B4 Ca2 Co2 Rh3 [Fmmm]
functional: DFT (r2SCAN)
absorption cross section per particle volume (C_abs/V) for a small sphere immersed in water, 400 to 700 nm: 18 μm²/μm³
absorption cross section per particle volume (C_abs/V) for a small sphere immersed in water, 700 to 1350 nm: 5.4 μm²/μm³

Co2AuZn3 [Cmmm]
functional: DFT (r2SCAN)
absorption cross section per particle volume (C_abs/V) for a small sphere immersed in water, 400 to 700 nm: 15 μm²/μm³
absorption cross section per particle volume (C_abs/V) for a small sphere immersed in water, 700 to 1350 nm: 6.9 μm²/μm³